Calculated properties

## monoclinic AsGeSe (C2/m, No. 12), 2D slab, 5 layers
LDA results
calculated E$_g$^dir: 0.234 eV

## rhombohedral Se$_6$Sn$_2$Zr (R$\bar{3}$, No. 148), 2D slab, 1 layer
LDA results
electron affinity (EA): 6.03 eV

## (010)-oriented monoclinic BaN$_3$W surface (C2/m, No. 12), 3.9 Å film
HSE06 results
ionization energy: 3.20 eV

## tetragonal GeO$_8$Zr$_3$ (I$\bar{4}$2m, No. 121), Mg replacing Ge, 1 in 4
HSE06 results
calculated width of the largest electronic gap close to E$_F$: 5.272 eV
calculated HOMO-LUMO energy gap ΔE$_{HL}$: 0.000 eV
net μ$_{spin}$ per cell: 1.999 μ_B
highest spin magnetic moment among all atomic sites: 0.141 μ_B

## monoclinic ordered AlP$_{0.5}$Sb$_{0.5}$ (Cm, No. 8)
GW (G0W0@r²SCAN) results
calculated width of the largest electronic gap close to E$_F$: 1.501 eV
calculated HOMO-LUMO energy gap ΔE$_{HL}$: 1.501 eV

## (110)-oriented tetragonal Fe$_2$NiPt$_3$ surface (P4/mmm, No. 123), 7.6 Å film
PBEsol results
E$_{vac}$ − E$_F$: 5.14 eV

## tetragonal IrPt (I4$_1$/amd, No. 141)
r²SCAN results
heat of formation: 0.07 eV atom⁻¹

## CuF3, sheet
PBEsol results
remark: doubtful
E$_{vac}$ − E$_F$: 8.88 eV

## hexagonal BaLiP (P$\bar{6}$m2, No. 187), neutral missing Li atom, 54-atom cell, from the pure elements
HSE06 results
remark: doubtful: it includes the strain energy of another functional's geometry
E$_f$: 2.03 eV

## hexagonal Ga$_2$LaNi$_4$Zr (P$\bar{6}$m2, No. 187), Fe replacing Ni (10-fold site), 25% Fe
r²SCAN results
DOS within ~0.4 eV of E$_F$: 0.709 states/eV per atom
spin polarization near the Fermi level: -8.75 %
net μ$_{spin}$ per cell: 3.428 μ_B
highest spin magnetic moment among all atomic sites: 2.846 μ_B

## monoclinic CaGe$_2$O$_7$Ti (C2, No. 5)
r²SCAN+D3(BJ)-ATM results
calculated width of the largest electronic gap close to E$_F$: 3.613 eV
calculated HOMO-LUMO energy gap ΔE$_{HL}$: 3.613 eV

## tetragonal As$_2$IrLaRu (I$\bar{4}$m2, No. 119)
r²SCAN results
cell parameter a: 4.098 Å
c: 11.60 Å
crystal density: 9.924 g/cm³
average nearest-neighbor distance: 2.609 Å
average nearest-neighbor distance around As (CN = 4): 2.435 Å

## (001)-oriented tetragonal Ir$_4$Mn surface (I4/m, No. 87), 5.7 Å film
BLYP results
remark: not the ground state
magnetic moment per atom: 0.56 Bohr magnetons per atom

## InGa6As7 (Imm2)
HSE06 results
calculated width of the largest electronic gap close to E$_F$: 1.100 eV
calculated HOMO-LUMO energy gap ΔE$_{HL}$: 1.100 eV

## (100)-oriented tetragonal CsKS surface (P4/nmm, No. 129), 12.6 Å film
HSEsol results
calculated E$_g$^dir: 2.459 eV

## V3Pt5 (Amm2)
PBEsol results
heat of formation: -0.51 eV atom⁻¹

## monoclinic Mg$_7$YZn$_5$ (Cm, No. 8), neutral missing Mg atom (next to 6 Mg, 2 Y and 4 Zn), 26-atom cell, from the pure elements
r²SCAN+rVV10 results
E$_f$: 0.87 eV

## trigonal C$_6$Nb$_3$Si$_2$W (P3m1, No. 156), Al replacing Si (site 1 of 2), 1 in 6
HSE06 results
substitutional energy: -0.44 eV

## rhombohedral BiScSe$_3$ (R3m, No. 160), Ti replacing Sc, 25% Ti
DSH results
net μ$_{spin}$ per cell: 1 μ_B
highest spin magnetic moment among all atomic sites: 0.922 μ_B

## monoclinic BiSbSeTe$_2$ (Cm, No. 8)
vdW-DF results
remark: doubtful: it includes the strain energy of another functional's geometry
heat of formation: -0.20 eV atom⁻¹

## β-B$_4$CaO$_7$, Zn replacing B (site 2 of 2), 1 in 16
HSE06 results
cell parameter a: 10.77 Å
cell parameter along the b axis: 4.430 Å
c: 4.241 Å
⟨d$_{NN}$⟩ (dopant site, 4-fold coordination): 1.874 Å
relative change in volume per atom: 4.332 %

## orthorhombic MoSe$_8$VW$_2$ (Pmm2, No. 25), neutral missing Se atom (site 4 of 4), 24-atom cell
r²SCAN+rVV10 results
spin polarization near the Fermi level: 16.22 %
net μ$_{spin}$ per cell: 1.966 μ_B
highest spin magnetic moment among all atomic sites: 1.135 μ_B

## (001)-oriented tetragonal Co$_2$Fe$_3$ surface (I4/mmm, No. 139), 14.1 Å film
HSE06 results
remark: doubtful
E$_{vac}$ − E$_F$: 3.60 eV

## orthorhombic ordered Sn$_{0.1}$Si$_{0.4}$Ge$_{0.5}$ (Imm2, No. 44), neutral missing Si atom (site 3 of 4), 30-atom cell, from the pure elements
LDA results
remark: doubtful: it includes the strain energy of another functional's geometry
E$_f$: 3.00 eV

## tetragonal BiMgRb (P4/nmm, No. 129)
r²SCAN results
mean atomic volume: 35.9 Å3/atom

## tetragonal CuRu$_4$Ti$_5$ (P4/m, No. 83), neutral missing Ti atom (next to 8 Ru), 30-atom cell, from the pure elements
PBEsol results
E$_f$: 3.50 eV

## tetragonal ordered InP$_{0.8}$Sb$_{0.2}$ (I$\bar{4}$, No. 82)
HSE06 results
calculated band-gap energy: 1.07 eV

## tetragonal NiRuSn$_2$Ta$_2$ (I$\bar{4}$2d, No. 122)
PBEsol results
heat of formation: -0.26 eV atom⁻¹

## TaAu (P4/mmm), (101) surface, 11.8 Å film
PBEsol results
E$_{vac}$ − E$_F$: 4.75 eV

## tetragonal BaCaZn (I4mm, No. 107)
PBEsol results
elastic Debye temperature θ$_D$: 188.0 K

## monoclinic Ag$_5$AuY$_6$ (P2/m, No. 10), La replacing Y (14-fold site), 1 in 12
r²SCAN-L results
remark: doubtful: it includes the strain energy of another functional's geometry
substitutional energy: 0.20 eV

## (11$\bar{2}$0)-oriented trigonal BaBiO$_6$Rh surface (P312, No. 149), 5.4 Å film
PBEsol results
highest spin magnetic moment among all atomic sites: 0.000 μ_B